First-principles data

1. dissociation of adsorbed CH3CCH into adsorbed CH3CC and H on Ru(0001): harmonic transition-state theory on r²SCAN+rVV10//rev-vdW-DF2 (remark: the same calculation in rev-vdW-DF2 missed its lab check on barriers) 200 °C forward rate constant, log10(k/s⁻¹) 8.0, 300 °C forward rate constant, log10(k/s⁻¹) 8.9, 400 °C forward rate constant, log10(k/s⁻¹) 9.6, log₁₀(k_−1/s⁻¹), reverse step, per site with θ = 1 for each reacting adsorbate, T = 300 °C 6.3, log10 of the reactive sticking coefficient at 300 °C 0.0
2. the reaction CH3CHC* → CH2CHC* + H* on Ni/Si-terminated NiSi(010) (axes b < a < c): harmonic transition-state theory on rev-vdW-DF2 (remark: this method missed its lab check on barriers) 200 °C forward rate constant, log10(k/s⁻¹) 4.3, 300 °C forward rate constant, log10(k/s⁻¹) 5.7, 400 °C forward rate constant, log10(k/s⁻¹) 6.8, log₁₀(k_−1/s⁻¹), reverse step, per site with θ = 1 for each reacting adsorbate, T = 300 °C 3.6
3. Si(CH3)(CHCH2)* → SiCH3* + CH2CH* on Al-terminated θ-CuAl2(001): harmonic transition-state theory on rev-vdW-DF2 (remark: this method missed its lab check on barriers) 200 °C forward rate constant, log10(k/s⁻¹) 4.3, 300 °C forward rate constant, log10(k/s⁻¹) 5.9, 400 °C forward rate constant, log10(k/s⁻¹) 7.0, log₁₀(k_−1/s⁻¹), reverse step, per site with θ = 1 for each reacting adsorbate, T = 300 °C 3.8
4. the reaction Mo(CH2CHCHCH2)2* → Mo(CH2CHCHCH2)(CH2CHCHCH)* + H* on Mo(110): harmonic transition-state theory on r²SCAN+rVV10//rev-vdW-DF2 (remark: the same calculation in rev-vdW-DF2 missed its lab check on barriers; the barrier may be far too high, as the path may not begin at the reactant's lowest pose) 200 °C forward rate constant, log10(k/s⁻¹) 3.5, 300 °C forward rate constant, log10(k/s⁻¹) 5.2, 400 °C forward rate constant, log10(k/s⁻¹) 6.4, log₁₀(k_−1/s⁻¹), reverse step, per site with θ = 1 for each reacting adsorbate, T = 300 °C 0.3
5. CH2C(O)CHC(CH2)O* + O* → CH2C(O)CHC(CH)O* + OH* step on the (0001) surface of Co: harmonic transition-state theory on RPBE//rev-vdW-DF2 log10 of the forward rate coefficient in s⁻¹ per surface site at 200 °C, for unit coverages of the reactants -1.8, log10 of the forward rate coefficient in s⁻¹ per surface site at 300 °C, for unit coverages of the reactants 0.8, log10 of the forward rate coefficient in s⁻¹ per surface site at 400 °C, for unit coverages of the reactants 2.7, log₁₀(k_−1/s⁻¹), reverse step, per site with θ = 1 for each reacting adsorbate, T = 300 °C 5.4
6. SiHN(CH3)2* → N(CH3)2* + SiH* on Si-terminated PtSi(011) (b < a < c): harmonic transition-state theory on rev-vdW-DF2 (remark: this method missed its lab check on barriers) 200 °C forward rate constant, log10(k/s⁻¹) 7.7, 300 °C forward rate constant, log10(k/s⁻¹) 8.7, 400 °C forward rate constant, log10(k/s⁻¹) 9.4, log₁₀(k_−1/s⁻¹), reverse step, per site with θ = 1 for each reacting adsorbate, T = 300 °C 7.5
7. ScCp2Cl* + AlH3* → ScCp2* + AlH3Cl* on the Al/Sc-terminated Al3Sc(111) surface: harmonic transition-state theory on optB88-vdW//rev-vdW-DF2 (remark: the same calculation in rev-vdW-DF2 missed its lab check on barriers; a lower path, on which other bonds change too, may exist; only an estimate, as no saddle converged) log10 of the forward rate coefficient in s⁻¹ per surface site at 200 °C, for unit coverages of the reactants 4.9, log10 of the forward rate coefficient in s⁻¹ per surface site at 300 °C, for unit coverages of the reactants 6.2, log10 of the forward rate coefficient in s⁻¹ per surface site at 400 °C, for unit coverages of the reactants 7.1, log₁₀(k_−1/s⁻¹), reverse step, per site with θ = 1 for each reacting adsorbate, T = 300 °C 10.1
8. the reaction CHOH* → CH* + OH* on Si-terminated tetragonal WSi2(112): harmonic transition-state theory on optB88-vdW//rev-vdW-DF2 (remark: the same calculation in rev-vdW-DF2 missed its lab check on barriers; the surface itself rearranges) 200 °C forward rate constant, log10(k/s⁻¹) 7.5, 300 °C forward rate constant, log10(k/s⁻¹) 8.4, 400 °C forward rate constant, log10(k/s⁻¹) 9.1, log₁₀(k_−1/s⁻¹), reverse step, per site with θ = 1 for each reacting adsorbate, T = 300 °C -9.5
9. the reaction SiHN(CH3)2* → N(CH3)2* + SiH* on Si-terminated TaSi2(10-12): harmonic transition-state theory on rev-vdW-DF2 (remark: this method missed its lab check on barriers) 200 °C forward rate constant, log10(k/s⁻¹) 10.0, 300 °C forward rate constant, log10(k/s⁻¹) 10.6, 400 °C forward rate constant, log10(k/s⁻¹) 11.0, log₁₀(k_−1/s⁻¹), reverse step, per site with θ = 1 for each reacting adsorbate, T = 300 °C 7.9
10. cyclo[CH2CH2CHCHCH](ad) → HCp(ad) + H(ad) on RuAl(100) (Al-terminated): harmonic transition-state theory on r²SCAN+rVV10//rev-vdW-DF2 (remark: the same calculation in rev-vdW-DF2 missed its lab check on barriers) 200 °C forward rate constant, log10(k/s⁻¹) 1.9, 300 °C forward rate constant, log10(k/s⁻¹) 3.9, 400 °C forward rate constant, log10(k/s⁻¹) 5.2, log₁₀(k_−1/s⁻¹), reverse step, per site with θ = 1 for each reacting adsorbate, T = 300 °C 5.9
11. protonation of adsorbed acac by H2O2* to form Hacac* and OOH* on Ir(111), Hacac: acetylacetone (enol), acac: acetylacetonate: harmonic transition-state theory on rev-vdW-DF2 (remark: this method missed its lab check on barriers; a lower minimum lies just before the saddle) log10 of the forward rate coefficient in s⁻¹ per surface site at 200 °C, for unit coverages of the reactants 12.2, log10 of the forward rate coefficient in s⁻¹ per surface site at 300 °C, for unit coverages of the reactants 12.4, log10 of the forward rate coefficient in s⁻¹ per surface site at 400 °C, for unit coverages of the reactants 12.6
12. CH2CHCCH* dissociation to CH2CHCC* + H* on the RhAl(110) surface exposing both Al and Rh: harmonic transition-state theory on rev-vdW-DF2 (remark: this method missed its lab check on barriers) 200 °C forward rate constant, log10(k/s⁻¹) 2.8, 300 °C forward rate constant, log10(k/s⁻¹) 4.9, 400 °C forward rate constant, log10(k/s⁻¹) 6.4, log₁₀(k_−1/s⁻¹), reverse step, per site with θ = 1 for each reacting adsorbate, T = 300 °C 6.1, log10 of the reactive sticking coefficient at 300 °C 0.0